Computed values

Hg3SeTe2 (P3m1) / Stillinger-Weber (force field) / single-crystal elastic constant C44: 13.99 GPa / Poisson's ratio (Hill): 0.345 / polycrystalline longitudinal sound velocity: 2.840 km/s / transverse wave speed c_T in a polycrystalline solid: 1.380 km/s / Debye temperature from elastic constants: 145.7 K
ZrZn3 (Pm-3m) / LDA / single-crystal elastic constant C44: 82.52 GPa / Poisson's ratio (Hill): 0.301 / polycrystalline longitudinal sound velocity: 5.040 km/s / transverse wave speed c_T in a polycrystalline solid: 2.688 km/s / Debye temperature from elastic constants: 358.2 K
LuSi2NbO8 (I-4m2) / MACE-MPA-0+D3(BJ) (machine-learned potential) / single-crystal elastic constant C44: 88.00 GPa / Poisson's ratio (Hill): 0.306 / polycrystalline longitudinal sound velocity: 7.686 km/s / transverse wave speed c_T in a polycrystalline solid: 4.064 km/s / Debye temperature from elastic constants: 608.3 K
Mg6SeTe5 (P-3m1) / PET-MAD-S 1.6 (machine-learned potential) / single-crystal elastic constant C44: 34.08 GPa / Poisson's ratio (Hill): 0.226 / polycrystalline longitudinal sound velocity: 4.411 km/s / transverse wave speed c_T in a polycrystalline solid: 2.624 km/s / Debye temperature from elastic constants: 294.6 K
NbBi (I41md) / PBE (remark: doubtful) / single-crystal elastic constant C44: 37.26 GPa / Poisson's ratio (Hill): 0.336
Na2MnCoAs2 (P-4m2) / MACE-MPA-0 (machine-learned potential) / single-crystal elastic constant C44: 18.67 GPa
Sr3TiO5 (I4/mcm) / MACE-MPA-0 (machine-learned potential) / single-crystal elastic constant C44: 36.05 GPa / Poisson's ratio (Hill): 0.281 / polycrystalline longitudinal sound velocity: 5.139 km/s / transverse wave speed c_T in a polycrystalline solid: 2.835 km/s / Debye temperature from elastic constants: 375.4 K
InGaAlP3 (P3m1), constrained to the InGaAlAs3 lattice / PET-MAD-S 1.6 (machine-learned potential) / single-crystal elastic constant C44: 34.77 GPa / Poisson's ratio (Hill): 0.182 / polycrystalline longitudinal sound velocity: 5.370 km/s / transverse wave speed c_T in a polycrystalline solid: 3.349 km/s / Debye temperature from elastic constants: 377.3 K